Q: What does r2SCAN with HSE06's shift give for glassy Si₀.₅Al₀.₃₆Ca₀.₁₄Ox (remark: a learned potential made the glass)?
A: The calculated Tauc gap is 6.54 eV and the RI at 633 nm is 1.576.

Task: estimate the r2SCAN+rVV10 result for glassy Bi₀.₆₁Pb₀.₃₉Ox (remark: a learned potential made the glass).
Answer: mass density ρm 8.443 g/cc, modulus of elasticity in tension 33.2 GPa, average cation coordination 4.43, average bond length d_avg 2.269 Å and formation energy per atom (E_form) -1.24 eV atom⁻¹

Q: What does DFT (r2SCAN) give for glassy boron silicon aluminum oxynitride (B₀.₆₄Si₀.₁₉Al₀.₁₇O₀.₆₃₈N₀.₆₃₈) (remark: a learned potential made the glass)?
A: The static dielectric constant is 5.79.

Q: What does r2SCAN+rVV10 give for glassy Bi₀.₃₁Nb₀.₃Ti₀.₂₈Hf₀.₁₁Ox (remark: a learned potential made the glass)?
A: The mass density ρm is 6.430 g/cc, the modulus of elasticity in tension is 87.7 GPa, the average cation coordination is 5.88, the average bond length d_avg is 2.108 Å and the formation energy per atom (E_form) is -2.71 eV atom⁻¹.

Q: What does DFT (r2SCAN) give for glassy silicon aluminum oxynitride (Si₀.₇₆Al₀.₂₄O₁.₇₄₂N₀.₀₉₂) (remark: a learned potential made the glass)?
A: The static dielectric constant is 4.61.

Q: What does r2SCAN with HSE06's shift give for glassy Te₀.₄₃Ge₀.₃₂Se₀.₂₅ (remark: a learned potential made the glass)?
A: The RI at 1550 nm is 3.593.

Q: What does r2SCAN with HSE06's shift give for glassy Sb₀.₅₅Te₀.₃P₀.₁₅ (remark: a learned potential made the glass)?
A: The RI at 1550 nm is 5.718.

Q: What does DFT (r2SCAN) give for amorphous Al77B15Y8 oxide (remark: a learned potential made the glass)?
A: The static dielectric constant is 8.19.

Q: What does DFT (r2SCAN) give for melt-quenched amorphous Ni₀.₄₄Au₀.₃₁B₀.₁₈P₀.₀₇ (remark: a learned potential made the glass)?
A: The mass density ρm is 11.94 g/cc, the average number of nearest neighbors per atom is 10.8, the average bond length d_avg is 2.517 Å and the formation energy per atom (E_form) is -0.0290 eV atom⁻¹.

Task: estimate the r2SCAN+rVV10 result for glassy La₀.₅Pb₀.₃₇Hf₀.₁₃Ox (remark: a learned potential made the glass).
Answer: mass density ρm 7.371 g/cc, modulus of elasticity in tension 60.0 GPa, average cation coordination 5.36, average bond length d_avg 2.361 Å and formation energy per atom (E_form) -2.90 eV atom⁻¹

Task: estimate the r2SCAN with HSE06's shift result for glassy Si₀.₆₄Al₀.₃₆Ox (remark: a learned potential made the glass).
Answer: calculated Tauc gap 6.50 eV and RI at 633 nm 1.515

Q: What does DFT (r2SCAN) give for glassy silicon aluminum boron oxynitride (Si₀.₇₁Al₀.₂₃B₀.₀₆O₀.₅₇₁N₀.₈₅₆) (remark: a learned potential made the glass)?
A: The static dielectric constant is 7.31.